Computed values

Within GGA-PBEsol, monoclinic MoW3Si8 (space group P2/m, #10) (-3% equibiaxial strain in (010)) is found to have a density of states within about 0.4 eV of the Fermi energy of 0.103 states/eV per atom, a ΔE vs. the undeformed cell of 49.15 meV atom⁻¹ and a direction-averaged in-plane stress σ_ip (positive for tension) of -21.06 GPa.
TaNbC2 (space group P-6) (-3% biaxial strain in the (10-10) plane) was studied in LAK, where its density of states within about 0.4 eV of the Fermi energy equals 0.484 states/eV per atom.
TaWSe4 (space group C2/m) was studied in vdW-DF (remark: doubtful), where its density of states within about 0.4 eV of the Fermi energy equals 0.451 states/eV per atom.
SnSi9C2 (space group Cm) (-1% uniaxial strain along [010]) was studied in GGA-PBEsol, where its density of states within about 0.4 eV of the Fermi energy equals 0.137 states/eV per atom and its σ_uniaxial (tensile > 0) equals -1.416 GPa.
Within WC, monoclinic NbZr2Hf4N7 (space group C2/m, #12) (under uniaxial strain of +3% in the [001] direction) is found to have a density of states within about 0.4 eV of the Fermi energy of 0.337 states/eV per atom.
monoclinic Al4Ti8CN3 (space group P2/m, #10) was studied in GGA-PBE (remark: doubtful: the average over energy may be far from the value at the Fermi level itself, and can even change the other way), where its density of states within about 0.4 eV of the Fermi energy equals 0.446 states/eV per atom.
Within PBE+D3(BJ), trigonal Nb3TaTe8 (space group P3m1, #156) is found to have a density of states within about 0.4 eV of the Fermi energy of 0.710 states/eV per atom.
Within GGA-PBE, tetragonal AlV2O4 (space group I4_1/amd, #141) ((001) in-plane biaxial strain of -1.5%, no out-of-plane cell relaxation) (remark: doubtful) is found to have a density of states within about 0.4 eV of the Fermi energy of 0.352 states/eV per atom and a ΔE vs. the undeformed cell of 7.122 meV atom⁻¹.